Simulation summary

Formula, Case, Functional, Remark, Defect transition level (-1/-2) above EV of Si0.75Ge0.25 [eV]
single germanium vacancy near the boundary between SiO2 and (001) Si0.75Ge0.25 pseudomorphically strained to silicon, "distance into Si0.75Ge0.25 from interface 2: 6.1 Å, first coordination shell of 1 Ge and 3 Si", r2SCAN meta-GGA, one site in one model; one charge is only metastable; a nearby site is lower; a lower state of another sort isn't counted; not converged with the cell's size; the same calculation in HSE06 missed its lab check, 0.60